* ZrMn2B2 in I4/mmm, (100) surface, 10.1 Å film: PBEsol work function Φ 4.4 eV
* Mg5Rh4Pd in P4/mmm, (110) surface, 6.6 Å film: PBEsol work function Φ 4.4 eV
* InPtMg, slab model of the (110) surface, ≈11 Å thick, In → Pb substitution at the outermost In sites: HISS+SOC work function Φ 4.2 eV
* MgAg3In3, (0001) film, about 11 Å thick (on the ordered crystal's own axes), with Zn for the outermost In: PBEsol work function Φ 4.2 eV
* tetragonal Al3V4 in I4/mmm, No. 139, (100) facet, film 7.8 angstroms in thickness: HSE06 work function Φ 3.5 eV
* orthorhombic BiPd3 in Pmma, No. 51, (100) facet, film 16.4 angstroms in thickness: HSE06 work function Φ 4.6 eV
* tetragonal La5P4S in I4/mmm, No. 139, (001) facet, film 14.9 angstroms in thickness: PBEsol work function Φ 3.4 eV
* HfTiMoCu in P4mm, (110) surface, 9.1 Å film: PBEsol work function Φ 4.4 eV
* tetragonal Ga5MoSc2 in I4mm, No. 107, (100) facet, film 6.1 angstroms in thickness: r2SCAN work function Φ 4.4 eV
* rhombohedral BiY2Te in R-3m, No. 166, (11-20) facet, film 8.7 angstroms in thickness: r2SCAN work function Φ 3.4 eV
* tetragonal ZnPt4Sc5 in P4/mmm, No. 123, (101) facet, film 13.0 angstroms in thickness: optB88-vdW work function Φ 3.4 eV
* monoclinic AlZnLa in C2/m, No. 12, (001) facet, film 10.9 angstroms in thickness: r2SCAN work function Φ 2.7 eV
* monoclinic NiTi2As in P2_1/m, No. 11, (010) facet, film 3.6 angstroms in thickness: HSE06 work function Φ 3.9 eV
* tetragonal PtV8 in I4/mmm, No. 139, (101) facet, film 11.4 angstroms in thickness: optB88-vdW work function Φ 3.4 eV
* VRh2, (100) film, about 10 Å thick, with Cu for the outermost Rh: HSE06 work function Φ 4.5 eV
* LaPdNiGe2 in P4/nmm, (100) surface, 6.3 Å film: optB86b-vdW work function Φ 4.0 eV